First-principles data

GGA-PBEsol run on orthorhombic potassium monophosphide (KP) (P212121, orthorhombic), (100) facet, thickness t = 6.0 Å finished: ionization energy = 2.70 eV
HSE06 hybrid DFT run on rhombohedral Sr3Nb2O8 (R-3m, rhombohedral) finished: photon energy at which the absorption coefficient reaches 10 μm⁻¹ = 6.827 eV, reflectance at 589 nm = 9.060 %, refractive index n (λ = 589 nm) = 1.861, k (589 nm) = 0.000, refractive index n (λ = 193 nm) = 2.412, k (193 nm) = 0.033
r2SCAN+rVV10 run on tetragonal Sc3PtNi2 (P4/mmm, tetragonal), Zr_Sc center (8-fold site), 1-in-12 replacement finished: density of states within about 0.4 eV of the Fermi energy = 0.637 states/eV per atom
r2SCAN meta-GGA run on monoclinic Ta3Nb3W (Cm, monoclinic) finished: density of states within about 0.4 eV of the Fermi energy = 1.158 states/eV per atom, energy of mixing ΔE_mix (reference states: Ta6W and Nb6W, both in space group C2/m) = 6.309 meV per atom
EAM (force field) run on hexagonal PtAu3(11-20) (P-6m2, hexagonal), thickness t = 4.2 Å finished: surface energy γ = 0.74 J/m^2
GGA-PBEsol run on tetragonal TiCu3Zn4 (P4/mmm, tetragonal), Mn_Cu center (site 2 of 3), 1-in-12 replacement finished: ΔE_sub = -0.09 eV
v2-sregTM run on monoclinic CsPdTe (C2/m, monoclinic), V_Pd× center, supercell of 36 atoms finished: density of states within about 0.4 eV of the Fermi energy = 0.431 states/eV per atom
HSE06 hybrid DFT run on tetragonal Sn2TiO4 (P42/mbc, tetragonal), Mn_Sn center, 1-in-8 replacement finished: unit-cell edge length a = 8.481 angstrom, c-axis length = 5.944 angstrom, average distance from the dopant site to its 3 nearest neighbors = 1.977 angstrom, volume change per atom = -0.843 %
optPBE-vdW run on monoclinic In3PSb2(010) (Cm, monoclinic), thickness t = 13.4 Å finished: ionization energy = 4.77 eV
DFT-LDA run on monoclinic Co3RhPt2Al8 (Cm, monoclinic) (remark: doubtful: it includes the strain energy of another functional's geometry) finished: E_form = -0.75 eV/atom
r2SCAN meta-GGA run on HfWO4 (P4/nmm), (100) surface, 7.1 Å film finished: average nearest-neighbor distance = 2.007 angstrom, slab thickness d between the centres of the outermost atoms = 5.971 angstrom
HSE12 run on orthorhombic PdGeS3 (Cmc21, orthorhombic), 2D sheet, thickness 1 layer finished: ionization energy = 6.60 eV